interstitial H near the interface of SiO2 on the polar faces of Al0.25Ga0.75N, 3.6 Å into the amorphous SiO2 from interface 1, the metal face, (0001), of Al0.25Ga0.75N against SiO2, bonded to 1 O at charge +1, bonded to 1 Si at charge -1 by TASK (remark: one site in one model; a metastable level in HSE06; the defect moves or rebonds away from this site; not converged with the cell's size; the same calculation in HSE06 missed its lab check) → transition level above valence band of Al0.25Ga0.75N (0/-1) 1.00 eV
Si dangling bond (backed by three N) with the Si replaced by P, near the interface of Si$_3$N$_4$ on the polar faces of Al$_{0.25}$Ga$_{0.75}$N, depth 1.0 Å in a-Si$_3$N$_4$ from interface 2 with the N face (000-1) of Al$_{0.25}$Ga$_{0.75}$N by HISS (remark: one site in one model; the defect moves or rebonds away from this site; the same calculation in HSE06 missed its lab check) → transition level above valence band of Al0.25Ga0.75N (+2/0) 2.25 eV
nitrogen vacancy (V_N) in the vicinity of the Al$_2$O$_3$/Al$_{0.25}$Ga$_{0.75}$N(0001) interface, 6.1 Å into the Al$_{0.25}$Ga$_{0.75}$N from interface 2 (N-face (000-1) Al$_{0.25}$Ga$_{0.75}$N against Al$_2$O$_3$), site bonded to 4 Ga by HISS (remark: one site in one model; not converged with the cell's size; the same calculation in HSE06 missed its lab check) → transition level above valence band of Al0.25Ga0.75N (+3/+1) 1.43 eV